Simulation summary

According to LAK on r2SCAN geometries, a Zn atom (neighbours O at 1.92, 2.07, 2.12 and 2.18 Å; H at 1.97 Å; nearest metal Ga at 3.19 Å; 1.97 Å from the defect) at interstitial H (charge 0; as H on metal; nearest metals Zn at 2.0 Å, Ga at 2.5 Å, Zn at 2.6 Å, Ga at 2.8 Å and Ga at 3.2 Å) in non-crystalline InGaZnO4 (remark: a learned potential made the glass; the structure isn't a minimum in HSE06; this form is never the stable one in HSE06) has a net s spin on the atom (in its PAW sphere) of -0.002 electrons, a net p spin on the atom (in its PAW sphere) of 0.000 electrons and a net d spin on the atom (in its PAW sphere) of 0.020 electrons.